DFT results

gaseous XeF2, name: xenon difluoride by ωB97X-D3(BJ) -> central atom–ligand distance d(Xe–F) 1.976 angstrom, θ(F–Xe–F) 180 deg
the reaction Rh(Me-amd)(CO)* → Rh(Me-amd)* + CO* on Rh(111), Me-amd: N,N'-dimethylacetamidinate by harmonic transition-state theory on rev-vdW-DF2 (remark: this method missed its lab check on barriers; an earlier saddle may be higher) -> log10 of the forward rate constant in s⁻¹ at 200 °C 6.8, log10 of the forward rate constant in s⁻¹ at 300 °C 7.9, log10 of the forward rate constant in s⁻¹ at 400 °C 8.8, log10 kb (s⁻¹ per site, unit coverages) at 300 °C 13.1